[RPBE] AlCV2 MAX phase (remark: not checked against measurements): e-ph coupling constant = 0.277, λtr along the a axis = 0.303, transport EPC constant λtr (c axis) = 0.277, ω_log = 33.2 meV